First-principles data

1. ZrPN3 (C2/c): DFT-r2SCAN avg. on-site spring constant k of Zr 301 N/m, avg. on-site spring constant k of P 691 N/m, avg. on-site spring constant k of N 360 N/m
2. Cu3PSe4 (Pmn21): DFT-r2SCAN avg. on-site spring constant k of Cu 68 N/m, avg. on-site spring constant k of P 201 N/m, avg. on-site spring constant k of Se 135 N/m